First-principles data

1. gas-phase reaction Mo(N(CH3)2)4 + cyclo[OSiH2OSiH2] → Mo(OSiH2OSiH2N(CH3)2)(N(CH3)2)3, second reactant: a molecular model of a siloxane ring of two Si; surface modeled: silica: ωB97X-D3(BJ) Hirshfeld (stockholder) charge of molybdenum in the product 0.69 e, Hirshfeld atomic charge of the silicon at the reaction centre in the product 0.42 e